Calculations on the gas-phase dissociation Sn(NMe2) → Sn + NMe2 with r²SCAN-D4//ωB97X-D3(BJ) (remark: not checked against measurements; an atom's spin-orbit lowering may be too small) yield a bond dissociation energy (BDE) at 0 K of 2.44 eV.
Calculations on AlH3Cl* dissociation to AlH3* + Cl* on the IrAl(110) surface exposing both Al and Ir with r²SCAN+rVV10//rev-vdW-DF2 (remark: the same calculation in rev-vdW-DF2 missed its lab check; a bond is so stretched that an adsorbate may be little more than its pieces) yield an activation energy (Ea) relative to the adsorbed reactant state of 0.72 eV.
With ωB97M-V/SMD//B3LYP-D4, we obtain for Mo–O bond scission in MoO2(OH)-OMoO2OH, a molecular model of MoO3, via acidic hydrolysis with H3O⁺ in water (3 further explicit waters, etchant at 1 mol/L, hydrolysis) (remark: this method missed its lab check; probably too high, as the hydronium must stay beside the bond; includes the metal's uptake of water; the metal may hold too few waters; forms with a further bridge, which can be much lower, were left out) a reactant complex (RC) electronic energy relative to infinitely separated reactants of -43.8 kJ/mol, an electronic energy change from isolated reactants to the transition state for molybdenum–oxygen bond cleavage of -19.8 kJ/mol and a ΔE_elec of the product complex vs. separated reactants of -14.6 kJ/mol.
With rev-vdW-DF2, we obtain for the band of the C-N stretch of NH bonded to C and Hf (mixed with the bend of CH bonded to two C; one mode per cell) at the reacting site after the step OH* + aniline → NHPh* + H2O on hydroxylated monoclinic HfO2(-111) with terminal and bridging OH densities of 2.3 and 2.3 nm⁻² respectively (1.3 nm² cell) (remark: not checked against measurements; the product may have lower forms) an absolute IR intensity A per cell (E-field perpendicular to the surface) of 29 km/mol.
With LDA, we obtain for vacancy-compensated Mg-doped Pca2₁ ZrO2, Mg on 3.12% of cation sites and vacancies on 1.56% of O sites ((111) film at +1% biaxial strain, one quasi-random Zr31MgO63 cell, uniform polarization reversal through the tetragonal structure) (remark: the same calculation in r2SCAN+rVV10 missed its lab check; real films switch at far lower fields) an intrinsic coercive field from the maximum slope of the switching path, forward of 7.4 MV/cm and an ideal coercive field from the steepest point of the switching energy profile, backward of 6.4 MV/cm.
Calculations on a Zn atom (with a share of the trapped electrons; neighbours O at 1.92, 1.99 and 2.13 Å; nearest metal Zn at 2.39 Å; 1.83 Å from the defect) at an O vacancy holding one H (charge -1; as H on metal; the missing O was bonded to 1 In and 3 Zn; nearest metals Zn at 1.5 Å, Zn at 1.7 Å, Zn at 1.8 Å, Zn at 2.6 Å and Zn at 2.9 Å) in a-In-Zn-O (cation ratio In:Zn = 1:3) with r²SCAN (remark: such values missed their lab check; a learned potential made the glass; metals trap two of the electrons, and in HSE06 such forms are almost never as stable as charge +1) yield a C_Q (e²qQ/h) of ⁶⁷Zn of 24.8 MHz and an asymmetry ηQ of the quadrupole coupling tensor of 0.67.
With HISS, we obtain for an N vacancy in the near-interface region of a SiO2/Si3N4 heterostructure (0.7 Å into the amorphous Si3N4 from interface 1, at a site bonded to 3 Si) (remark: one site in one model; a metastable level in HSE06; the same calculation in HSE06 missed its lab check) a (0/-1) charge transition level above the a-Si3N4 VBM of 3.38 eV.
With optB88-vdW//r²SCAN+rVV10, we obtain for bis(ethylcyclopentadienyl)ruthenium adsorbed on a full inhibitor layer of 2,2,6,6-tetramethyl-3,5-heptanedione (enol) (bound by Hthd → C11H19O2* + ½ H2; 1.9 per nm²) on clean (0001) surface of ruthenium (1.57 nm² cell) (remark: not checked against measurements) a molecular adsorption energy (negative if bound) of -0.81 eV.
Calculations on the gas-phase dissociative electron attachment e⁻ + Ge(OH)(hfac) → Ge(hfac)⁻ + OH (hfac: hexafluoroacetylacetonato) with PBE0-D3(BJ)//ωB97X-D3(BJ) (remark: not checked against measurements; a ground state's spin is unsure) yield a 0 K thermochemical limit for the reaction of 2.00 eV.
With ωB97M-V//ωB97X-D3(BJ), we obtain for the gas-phase dissociation Nb(NtBu)Br3 → Nb(NtBu)Br2 + Br (remark: not checked against measurements) a bond dissociation energy (BDE) at 0 K of 3.76 eV.
Calculations on (cyclopentadienyl)trimethoxohafnium adsorbed on NH2/NH-terminated amorphous Si3N4 (4.3 NH2/nm², 4.3 NH/nm²) (1.16 nm² cell) with transition-state theory on optB88-vdW//r²SCAN+rVV10 (remark: not checked against measurements; one patch of a glass that a learned potential made; the slab has a lower form) yield an Arrhenius desorption activation energy of the intact molecule at 250 °C of 1.18 eV, a log10 of the molecular desorption rate constant in s⁻¹ at 150 °C of 8.5, a log10 of the molecular desorption rate constant in s⁻¹ at 250 °C of 11.2 and a log10 of the molecular desorption rate constant in s⁻¹ at 350 °C of 13.0.
Calculations on a restructured amorphous SiO2 surface bearing OH groups following uptake of 4.1 HF per nm² (1.45 nm² cell) with r²SCAN+rVV10 (remark: a rebuilt layer, which a real surface needn't reach; one patch of a glass that a learned potential made) yield a Q_Bader (mean) of added H bound to 1 O of 0.65 e and a mean H-O bond length for added H bonded to 1 O of 0.985 Å.